First-principles data

r2SCAN with HSE06 band edges predicts that an O monovacancy (V_O) in orthorhombic arsenic anhydride (site 4a: 0.1 0.32 0.54) has an unpaired electron number in the q = +2 state of 0.00, an unpaired electron number in the q = +1 state of 1, an unpaired electron number in the q = 0 state of 0.00, an unpaired electron number in the q = -1 state of 1 and an unpaired electron number in the q = -2 state of 0.00.
HSE06 hybrid DFT predicts that K3BP2(110) surface (space group C2/c, monoclinic) (P-terminated, with K beneath, from the bulk band edges) has an ionization energy of 4.00 eV.
r2SCAN meta-GGA predicts that the (0001) surface of K3NaP2O6F2 (space group P-3m1) (ending in half a plane of K over F) has a surface energy of 0.35 J m⁻².
r2SCAN meta-GGA predicts that a neutral O monovacancy (V_O) in neodymium gallium oxide (space group Pnma, orthorhombic) (4c site (0.48, 0.25, 0.58), under O-rich conditions) has a defect formation enthalpy ΔHf of 5.76 eV.
HSE06 hybrid DFT predicts that a Be self-interstitial (Be_i) in BeZn3O4 (space group Pmn21, orthorhombic) (remark: further charges may be stable) has a (2+/+) charge transition level above the VBM of 3.26 eV, a (2+/+) charge transition level below the CBM of 0.22 eV, a (+/0) charge transition level above the VBM of 3.43 eV and a (+/0) charge transition level below the CBM of 0.06 eV.
r2SCAN with HSE06 band edges predicts that a Si monovacancy (V_Si) in Al2Ru3Si3 (space group P-1, triclinic) (Wyck. 2i, x/a = 0.27, y/b = 0.03, z/c = 0.52) has a (3−/4−) charge transition level above the VBM of 0.03 eV and a (3−/4−) charge transition level below the CBM of 0.57 eV.
HSE06 hybrid DFT gives the Sn–Sr complex (Sn_Hf–Sr_Hf) in baddeleyite-type hafnium(IV) oxide (remark: the host may rearrange around Sn_Hf–Sr_Hf(+1); a lower state of Sn_Hf–Sr_Hf(+1) may be missing; shallow levels aren't counted) a q_max (most positive stable charge) of 1 e.
r2SCAN meta-GGA predicts that the (001) surface of LaIr2Ga2 (space group I4/mmm) (ending in La over Ga) has a work function Φ of 2.12 eV.
HSE06 hybrid DFT predicts that NbK3S4(001) surface (space group Pnma, orthorhombic) (KS-terminated, with 2 S, Nb and 2 K beneath, from the bulk band edges) has an ionization energy of 6.46 eV.
HSE06 hybrid DFT predicts that interstitial Hg in MgHgTe2 (space group I-42d) (remark: further charges may be stable) has a (2+/0) charge transition level above the VBM of 0.92 eV and a (2+/0) charge transition level below the CBM of 0.71 eV.
r2SCAN+rVV10 with HSE06 band edges predicts that Sb on Te's site in TeSe2 (space group R-3m) (in the growth that favours it most) (remark: further charges may be stable) has an energy of formation for net charge +1 with the electron chemical potential at the VBM of 0.01 eV, an energy of formation for net charge 0 with the electron chemical potential at the VBM of 0.26 eV and an energy of formation for net charge -1 with the electron chemical potential at the VBM of 0.51 eV.
r2SCAN meta-GGA predicts that B2 AgYb(100) surface (terminated by a half layer of Ag, with Yb beneath) has an out-of-plane displacement of outer silver atoms (positive away from the slab centre) of -0.13 Å.
HSE06 hybrid DFT predicts that the (001) surface of Ba(AsF6)2 (space group P1) (ending in F over F, F and As, from the bulk band edges) has an electron affinity (EA) of 4.39 eV.
r2SCAN+rVV10 with HSE06 band edges gives a Ga-on-Cd antisite (Ga_Cd) in GaCdSbSe (space group R3m, rhombohedral) (optimal growth conditions for forming the defect) an energy of formation for net charge +1 with the electron chemical potential at the VBM of -0.03 eV, an energy of formation for net charge 0 with the electron chemical potential at the VBM of 0.93 eV and an energy of formation for net charge -1 with the electron chemical potential at the VBM of 2.22 eV.
r2SCAN meta-GGA predicts that Sn3Ga2La3(001) surface (space group Cmcm, orthorhombic) (terminated by a half layer of Ga, with LaSn3 beneath) has a work function Φ of 3.98 eV.
r2SCAN meta-GGA predicts that VCuO3(211) surface (space group Im-3, cubic) (O-terminated, with O and Cu2V2O2 beneath) has a work function Φ of 5.18 eV.